First-principles data

At the HSE06+D3 level, Al4P2SSi [I-42m] shows a ΔE_f of -0.53 eV/atom.

At the DFT-r2SCAN level, CdMgP8 [P-1] shows a ΔE_f of -0.27 eV/atom.

According to DFT-PBE, Bi2Se3Y4 [P-3m1] has a ΔE_f of -1.36 eV/atom.

According to DFT-PBE, LaO2Rb [P63/mmc] has a ΔE_f of -2.58 eV/atom.

Experiment gives AlO(OH) (boehmite, Cmcm) a formation enthalpy of -987.4 kJ/mol (298 K). According to DFT-PBE, aluminum oxyhydroxide (AlO(OH)) [R3m] (non-spin-polarized) has a ΔE_f of -2.27 eV/atom.

At the DFT-r2SCAN level, Rh3Si8Y8 [Pm] shows a ΔE_f of -0.95 eV/atom.

According to DFT-r2SCAN, Li2PbSc [Fm-3m] has a ΔE_f of -0.28 eV/atom.

According to r2SCAN+U, F6FeMgNa [Imma] has a ΔE_f of -3.09 eV/atom.

At the r2SCAN+U level, Cs2F6MnNa [I4/mmm] shows a ΔE_f of -3.01 eV/atom.

At the DFT-r2SCAN level, BaNiO4Pr [Cmmm] shows a ΔE_f of -2.55 eV/atom.

At the r2SCANh level, lithium metaarsenate (LiAsO3) [P-31m] shows a ΔE_f of -1.65 eV/atom.

At the r2SCAN+D4 level, I3IrTe4W2 [P312] shows a ΔE_f of -0.12 eV/atom.

According to DFT-PBEsol, K3Nb5O10 [Amm2] has a ΔE_f of -2.45 eV/atom.

According to DFT-r2SCAN, CmPt [Cmcm] has a ΔE_f of -1.23 eV/atom.

According to r2SCAN+rVV10, SeTaZr [P4/nmm] has a ΔE_f of -0.93 eV/atom.

According to r2SCAN+rVV10, Ag2HgGeSe4 [Pmn21] has a ΔE_f of -0.23 eV/atom.

At the DFT-r2SCAN level, C2Ca4La [I4/mmm] shows a ΔE_f of -0.12 eV/atom.

In the lab, SiTa3 (P42/n) shows a formation enthalpy of -154 kJ/mol, or -0.399 eV/atom (298 K). According to DFT-r2SCAN, A15 SiTa3 has a ΔE_f of -0.30 eV/atom.

According to DFT-PBE, B3C3La clathrate (non-spin-polarized) has a ΔE_f of -0.09 eV/atom.

According to r2SCAN+rVV10, ISTi [Pmmn] has a ΔE_f of -1.32 eV/atom.

At the r2SCAN+rVV10 level, Br6InLi3 [C2/c] shows a ΔE_f of -1.44 eV/atom.

At the DFT-PBE level, Li6BN3 [R-3c] shows a ΔE_f of -0.58 eV/atom.

According to DFT-r2SCAN, AuCdZr [P-62m] (non-spin-polarized) has a ΔE_f of -0.42 eV/atom.

According to DFT-PBE, B6Cr2Nd [Immm] has a ΔE_f of -0.53 eV/atom.